{"formula": "monoclinic zirconium dioxide", "case": "S_O defect, substitutional on Wyckoff letter e (multiplicity 4), CN(Zr) = 3, CN(O) = 1, overall mean neighbour distance 2.21 Å", "xc": "DD-RSH-CAM", "d_min(S–Zr), q = 0 [Å]": 2.40, "sulfur displacement from the lattice site in the 0 charge state [Å]": 0.79, "d_min(S–Zr), q = -2 [Å]": 2.40, "sulfur displacement from the lattice site in the -2 charge state [Å]": 1.10}